AlMn2Hf3 (space group #123); r²SCAN; quadrupole coupling size (Al): 2.24 MHz; highest NQR line (Al): 0.673 MHz
Au2MgBa (space group #62); r²SCAN; quadrupole coupling size (Mg): 3.16 MHz; highest NQR line (Mg): 0.888 MHz
ZnPd9Sc2 (space group #123); r²SCAN; quadrupole coupling size (Zn): 0.494 MHz; highest NQR line (Zn): 0.148 MHz
AlTa2TiC2 (space group #194); r²SCAN; quadrupole coupling size (Ta): 1094 MHz; highest NQR line (Ta): 234 MHz; field gradient Vzz (Al): -3.86 ×10²¹ V/m²; field gradient's asymmetry (Al): 0.00; quadrupole coupling size (Al): 13.7 MHz; highest NQR line (Al): 4.10 MHz